| Compound | Symmetry | System | Method | Result |
|---|---|---|---|---|
| Y2Pd6B | P4/mmm, tetragonal | neutral boron vacancy, periodic cell with 36 atoms | DFT (r2SCAN) | N(E) within ~0.4 eV of EF 0.244 states/eV per atom |
| Sc3Hf2NbN6 | C2/m | - | SevenNet-l3i5 (machine-learned potential) | formation enthalpy -1.8 eV atom⁻¹ |